zinc-blende indium antimonide; Boltzmann transport at a constant relaxation time (r2SCAN's bands fitted to HSE06's, with spin-orbit coupling); peak σS² along the most favorable axis relative to σS² along the least favorable axis at equal n-type doping (300 K): 1.0; p-type PF_best/PF_worst at 300 K and the optimal doping for the best axis: 1.0; p-type N_v*K* at 300 K and a carrier density of 10²⁰ cm⁻³: 1.6